compound & symmetry & case & theory & remark & isotropic ²⁹Si hyperfine coupling a [MHz] & axial ²⁹Si hyperfine coupling b (A∥ = a + 2b) [MHz] \\
\hline
silicon (Si) & - & substitutional S dopant neighboring a substitutional Pt dopant ($\mathrm{S_{Si}}$–$\mathrm{Pt_{Si}}$), charge 0, spin 1, about C3v symmetry, nucleus: Si with 4 Si at 2.35 to 2.36 Å, 5.81 Å from the atom with the most spin, mean of 3 alike & PBEsol on HSE06 geometries & the ground state is unsure; a mean over unlike nuclei or directions; not a gapped ground state in this method; sensitive to the k-mesh; the isotropic part lacks core polarization & -6.16 & -0.25 \\
4H-SiC & P63mc & Si on C's site next to vanadium (V, which isn't a vacancy) on Si's site, 4H polytype, charge +2, spin 1/2, on the hexagonal site of C and the hexagonal site of Si, about Cs symmetry, nucleus: Si with 4 C at 1.86 to 1.93 Å and 1 V at 2.64 Å, 2.64 Å from the atom with the most spin & PBEsol on HSE06 geometries & the isotropic part lacks core polarization & -9.02 & 0.26 \\